Q: What does r²SCAN give for high-Σ asymmetric grain boundary in fcc Cu (Σ75, 52.2°, planes (3 -4 0)/(2 -11 10)) with interstitial F (MLIP stability rank 3/62 (rank 1 most stable), solute coverage 1.04 atoms/nm²) (remark: may depend on the cell's size)?
A: The minimum F-Cu distance is 2.02 Å, the Bader charge q_B of the F impurity is -0.78 e and the Voronoi cell volume of the F solute is 11.8 Å³.